First-principles data

| compound | case | method | remark | reaction energy (final less initial state) [eV] |
|---|---|---|---|---|
| C adatom sitting over a second-layer C, with a dangling bond and three Si back-bonds, near the SiO2 interface on polar 4H-SiC faces | 0.5 Å into the amorphous SiO2 from interface 1, the Si face, (0001), of 4H-SiC against SiO2, total charge 0, reaction: C• + HF → C-F + H | r2SCAN | one path at one site in one model; the released atom ends up bonded, not free; an end point may not be fully relaxed; the path dips below its start; not checked against measurements | -0.38 |
| Ge dangling bond back-bonded to two Ge and one O near the GeO2/Ge(001) interface | 0.9 Å into the Ge from interface 1, total charge 0, reaction: Ge-H + NH3 → Ge-NH2 + H2 | r²SCAN+rVV10 | one path at one site in one model; the bonds that change differ from those named; an end point may not be fully relaxed; may include a change elsewhere in the stack; the path dips below its start; not checked against measurements | -0.55 |